{"compound": "an isolated pair of neutral Na and W atoms", "system": "lowest electronic state found, head-on collision, by centre-of-mass energy", "method": "scalar-relativistic ωB97M-V", "remark": "not checked against measurements", "distance of closest approach (at 300 eV) [Å]": 0.740, "distance of closest approach (at 1000 eV) [Å]": 0.527, "distance of closest approach (at 3000 eV) [Å]": 0.3621}